Computed values

[r2SCAN] NdCdTl intermetallic (P6_3/mmc): total spin magnetization (SOC included, 4f moments excluded) = 0.13 μB per formula unit
[r2SCAN] lanthanum bismuth oxide La2BiO5 (C2): energy separation ΔE to the next valence band = 0.13 eV
[r2SCAN] Sr3Au2Zn9 intermetallic (Immm): ħω_p (intraband, unscreened) = 4.27 eV, minimum unscreened plasma energy over polarizations = 3.96 eV, lowest plasmon frequency = 10.76 eV, localized surface plasmon resonance quality factor −ε1/ε2 at 633 nm = 0.77, opaque-surface solar absorptance α_sol = 30 %, visible light transmittance of a 10 nm film = 28 %
[r2SCAN] Y2AuAl8 intermetallic (P4/mmm): closest Au–Al contact distance = 2.60 Å, NN Al–Al separation = 2.92 Å, closest Y–Al contact distance = 2.99 Å
[r2SCAN] OsLaGeSi (P2_1/m): interband contribution to ε2 at 0.5 eV = 26, interband contribution to ε2 at 0.75 eV = 22, interband contribution to ε2 at 1 eV = 17, interband contribution to ε2 at 1.25 eV = 18, interband contribution to ε2 at 1.5 eV = 17, interband contribution to ε2 at 2 eV = 14
[r2SCAN] Ti3MoZn2 (Cmmm) (remark: metallic, and in good metals electrons carry most of the heat): B/G ratio = 2.54, longitudinal sound velocity = 5.58 km/s, sound velocity vT (shear mode) = 2.84 km/s, vm = 3.18 km/s, Debye temp. = 379 K, amorphous limit of the lattice thermal conductivity = 1.0 W m-1 K-1
[r²SCAN+rVV10 shifted to the HSE06 gap] C16H12N2O (P-1): zero-frequency electronic refractive index = 1.91, electronic part of the relative permittivity (εel) = 3.66, refractive index at a wavelength of 589 nm = 2.00, optical anisotropy Δn in the long-wavelength limit = 0.634, optical anisotropy Δn (589 nm) = 0.753, constringence = 13
[r2SCAN] Ba6AuZn5 intermetallic (Cmmm): G = 14.7 GPa, E = 36.9 GPa, Poisson ratio = 0.25, volumetric mass density = 5.57 g/cm3, hydrostatic bulk modulus = 24.8 GPa, universal anisotropy index (5G_V/GR + KV/KR − 6) = 0.08
[r2SCAN] BaAu10In intermetallic (Pmmm): Fermi-level density of states g(EF) in the presence of SOC = 0.35 per eV per atom
[r²SCAN+rVV10] C10H8Br2CdCl2N2 (P2_1/c): effective mass of holes in the a direction = 0.41 m0
[r2SCAN] MgZr5Ir6 (Immm): ΔEf = -0.85 eV atom⁻¹
[r²SCAN+U+rVV10] C2H6MnO6 (P2_1/c): O 2p orbital occupancy per atom = 4.9, VBM-referenced center of mass of the occupied O 2p partial DOS = -4.63 eV